Simulation summary

Within PBEsol, SrNi$_2$Ga$_2$ in No. 129 is found to have a transverse elastic wave velocity in the polycrystal of 1.962 km s⁻¹ and a Θ$_D$ (elastic) of 254.9 K.

Cu$_2$ZnGeSTe$_3$ in No. 38 was studied in PET-MAD-S 1.6 (machine-learned potential), where its transverse elastic wave velocity in the polycrystal equals 1.981 km s⁻¹ and its Θ$_D$ (elastic) equals 225.9 K.

BaSr$_2$O$_3$ in No. 15 was studied in MACE-MPA-0 (machine-learned potential), where its transverse elastic wave velocity in the polycrystal equals 2.998 km s⁻¹ and its Θ$_D$ (elastic) equals 371.5 K.

Cu$_2$HgSiSeTe$_3$ in No. 9 was studied in PET-MAD-S 1.6 (machine-learned potential), where its transverse elastic wave velocity in the polycrystal equals 1.562 km s⁻¹ and its Θ$_D$ (elastic) equals 174.5 K.

RhCo$_2$Ir$_2$Al$_5$ in No. 123 was studied in r2SCAN, where its transverse elastic wave velocity in the polycrystal equals 3.665 km s⁻¹ and its Θ$_D$ (elastic) equals 520.8 K.

Sr2BiTaO6 in C2/m was studied in PBEsol, where its transverse elastic wave velocity in the polycrystal equals 2.640 km s⁻¹ and its Θ$_D$ (elastic) equals 360.2 K.

KAcCl4 in Fd-3m was studied in MACE-MPA-0 (machine-learned potential), where its transverse elastic wave velocity in the polycrystal equals 1.835 km s⁻¹ and its Θ$_D$ (elastic) equals 191.3 K.

Within PBEsol, CSi$_4$ in No. 44 is found to have a transverse elastic wave velocity in the polycrystal of 5.196 km s⁻¹ and a Θ$_D$ (elastic) of 688.8 K.

Within PBEsol, Li$_3$PSSe$_3$ in No. 8 is found to have a transverse elastic wave velocity in the polycrystal of 1.725 km s⁻¹ and a Θ$_D$ (elastic) of 207.7 K.

Within PET-OMAD-S (machine-learned potential), Li$_2$TlGaSe$_4$ in No. 39 is found to have a transverse elastic wave velocity in the polycrystal of 1.653 km s⁻¹ and a Θ$_D$ (elastic) of 188.3 K.

Ba$_5$Mg in No. 123 was studied in HSE06, where its transverse elastic wave velocity in the polycrystal equals 1.418 km s⁻¹ and its Θ$_D$ (elastic) equals 119.6 K.

Within PBEsol, Cr$_6$AlSi in No. 123 (remark: doubtful) is found to have a transverse elastic wave velocity in the polycrystal of 4.063 km s⁻¹ and a Θ$_D$ (elastic) of 589.8 K.

wolframite InTaO4 in P2/c was studied in r2SCAN, where its transverse elastic wave velocity in the polycrystal equals 3.051 km s⁻¹ and its Θ$_D$ (elastic) equals 442.6 K.

ZnInGaSe2Te2 in C2 was studied in r2SCAN, where its transverse elastic wave velocity in the polycrystal equals 1.950 km s⁻¹ and its Θ$_D$ (elastic) equals 209.3 K.

Within PBEsol, Mg$_2$MnPN$_4$ in No. 42 is found to have a transverse elastic wave velocity in the polycrystal of 4.652 km s⁻¹ and a Θ$_D$ (elastic) of 695.1 K.

Within r2SCAN, Zr2CoNiPb2 in P-4m2 is found to have a transverse elastic wave velocity in the polycrystal of 2.477 km s⁻¹ and a Θ$_D$ (elastic) of 302.5 K.

Nb3VCr2Co2 in Cmmm was studied in PET-OMat-S (machine-learned potential), where its transverse elastic wave velocity in the polycrystal equals 2.410 km s⁻¹ and its Θ$_D$ (elastic) equals 336.7 K.

TaRuCu3Pt in Cm (Cm order with 42% unlike pairs) was studied in PET-MAD-S 1.6 (machine-learned potential), where its transverse elastic wave velocity in the polycrystal equals 2.558 km s⁻¹ and its Θ$_D$ (elastic) equals 358.8 K.

Ni$_7$Pd$_2$ in No. 189 was studied in PBEsol, where its transverse elastic wave velocity in the polycrystal equals 1.971 km s⁻¹ and its Θ$_D$ (elastic) equals 293.8 K.

RuNiCu3Al5 in P4mm was studied in PBEsol (remark: doubtful), where its transverse elastic wave velocity in the polycrystal equals 3.542 km s⁻¹ and its Θ$_D$ (elastic) equals 503.1 K.

Cu$_2$HgSnSe$_2$Te$_2$ in No. 1 (P1 ordered phase, 50% dissimilar pairs) was studied in PET-OMAD-S (machine-learned potential), where its transverse elastic wave velocity in the polycrystal equals 1.492 km s⁻¹ and its Θ$_D$ (elastic) equals 167.4 K.

Within r2SCAN, Mn2IrRh2PtAl2 in P-4m2 is found to have a transverse elastic wave velocity in the polycrystal of 3.058 km s⁻¹ and a Θ$_D$ (elastic) of 422.7 K.

TaGe$_2$ in No. 129 was studied in PBEsol, where its transverse elastic wave velocity in the polycrystal equals 3.114 km s⁻¹ and its Θ$_D$ (elastic) equals 402.1 K.

Within PBEsol, Si$_3$CS$_8$ in No. 5 is found to have a transverse elastic wave velocity in the polycrystal of 2.346 km s⁻¹ and a Θ$_D$ (elastic) of 270.8 K.